[rigid-ion Morse (force field)] ordered Mg0.5Zn0.5Sn0.5Si0.5O3 (R3, #146): energy of mixing from Zn2SnSiO6 and Mg2SnSiO6 in the R3 structure = -2.994 meV/atom